Simulation summary

- stannite Cu2ZnSiTe4, temperature: 300: DFT (r2SCAN) lattice thermal conductivity κL in the c direction at 300 K from the phonon BTE with the r2SCAN functional 7.35 W/(m·K)
- Ge1 Lu2 Mg3 O12 Ti2 (I41/acd, tetragonal): hybrid DFT (HSE06) calculated min. direct gap 5.58 eV
- VO2F (Cc): r²SCAN+U clamped-ion dielectric permittivity ε(∞) 4.87, wavenumber of the softest optical phonon 86 cm^-1, wavenumber of the highest vibrational mode at the Brillouin zone center with TO–LO splitting 1049 cm^-1, refractive index for light polarised along the slowest principal axis 2.49, maximum principal value of the vanadium Born effective charge tensor 7.85 e
- Se2 Sn3 Te1 (Pnma, orthorhombic), temperature: 300: Boltzmann equation in PET-MAD, on a structure that the potential relaxed and DFT didn't directionally averaged lattice contribution to the thermal conductivity at 300 K (MLFF + BTE) 1.27 W/(m·K), lattice thermal conductivity (LTC) along the highest-LTC direction, MLFF-based BTE, 300 K 2.59 W/(m·K), isotropic average of κl at 300 K in the absence of isotopic disorder (MLFF-based Boltzmann transport calculation) 1.29 W/(m·K), mean relative phonon linewidth at 300 K (BTE, machine-learning potential) 1.90 %, relative coherence contribution to the lattice thermal conductivity at 300 K (BTE, machine-learned potential) 11.65 %, four-phonon scattering fraction for heat-carrying phonons at 300 K (BTE, MLIP) 12.5 %
- Ag2 Ga2 S3 Te1 (C2, monoclinic): derived from AMSET without the carriers' screening of phonons (r²SCAN's bands fitted to HSE06's, with spin-orbit coupling), and from the phonons' Boltzmann equation (r²SCAN) maximum n-type thermoelectric figure of merit at 600 K (κL scaled from 300 K) 0.58
- O26 Sb1 Ta3 Zr8 (P1, triclinic): DFT (r2SCAN) total magnetic moment per atom 0.00 μ_B/atom
- Ag2 Te5 (C2, monoclinic), temperature: 300: Boltzmann equation in PET-MAD, on a structure that the potential relaxed and DFT didn't mean relative phonon linewidth at 300 K (BTE, machine-learning potential) 16.68 %
- Ba2 O16 Te7 (C2, monoclinic): PBE0 average volume per atom 18.1 A^3/atom
- GaSbSe (Pnma), carriers: holes: full matrix elements in PBEsol, on HSE06's bands (remark: not converged) mobility of holes computed using the full matrix elements 280 cm²/(V s)
- As2 Ge1 S4 Zn5 (P-4m2, tetragonal): DFT (r2SCAN) enthalpy of formation -0.71 eV/atom
- Po1 S2 (R-3m, rhombohedral): DD-r²SCANH with spin-orbit coupling calculated Eg 0.63 eV
- Au3 Gd1 O6 (P-3m1, trigonal): DFT (r2SCAN) ρ 9.72 g cm⁻³, signed distance to the hull of all other phases (positive above) 9 meV atom⁻¹, crystal binding energy relative to isolated atoms 4.24 eV/atom
- Cu15Zn20FeS36 (P3m1): DFT (r2SCAN) average volume per atom 18.6 A^3/atom
- As8 Cd4 Ge3 Si1 (P-4, tetragonal): r²SCAN+rVV10 ρ 5.46 g cm⁻³, signed distance to the hull of all other phases (positive above) 0 meV atom⁻¹, crystal binding energy relative to isolated atoms 3.07 eV/atom
- Sr4Cu2O7 (C2/m), temperature: 300: hybrid DFT (HSE06) κL,c (300 K, BTE, HSE06) 2.43 W/(m·K)
- Be1 Te1 (P42/mnm, tetragonal): DFT (r2SCAN) ρ 4.77 g cm⁻³, signed distance to the hull of all other phases (positive above) 70 meV atom⁻¹, crystal binding energy relative to isolated atoms 3.43 eV/atom; vs experiment: Be1 Te1 (F-43m): cohesive energy 661 kJ/mol, or 3.43 eV per atom (heats of formation); Be1 Te1 (zincblende, F-43m): density 5.1 g/cm³